Simulation summary

* HfI4 on a Si(100)-(2×1) slab whose dimer atoms each carry one H, coverage 0.85 per nm², intact: r²SCAN+rVV10 closest nonbonded contact between adsorbate Hf and surface H 3.06 Å, largest change in Hf-I bond length on adsorption 0.009 Å